First-principles data

r2SCAN with a full core hole run on low-density amorphous structure of InGaZnO4 at 5.24 grams per cubic centimetre, O atom (neighbours Ga at 1.82 Å (which has 4 O), Ga at 1.85 Å (4 O), In at 2.29 Å (5 O)), melt-quench model no. 3, without defects, 1 eV smearing, energy calibration from the experimental ZnO peak position (remark: such values missed their lab check; a learned potential made the glass) finished: O K-edge absorption onset at a cross section of 0.25 Mb = 532.21 eV, normalized first moment of the O K-edge XAS spectrum over 528–548 eV = 538.62 eV, energy of the 1st of 2 peaks in the oxygen K-edge X-ray absorption spectrum = 534.1 eV, energy of the 2nd of 2 maxima in the oxygen K-edge X-ray absorption spectrum = 537.0 eV